Crystal & Case & Theory & Remark & ΔE$_{ads}$ (negative means binding) [eV] \\
\hline
MeSO3H adsorbed on amorphous SiO2 with 4.1 OH per nm² & molecular adsorption, coverage 0.69 nm⁻² & HSE06-D3//r2SCAN+rVV10 & the same calculation in r2SCAN+rVV10 missed its lab check; distant slab atoms move, so it may depend on the cell's size; one small patch, and a learned potential made the glass; the surface is metastable, as it has a lower form & -1.22 \\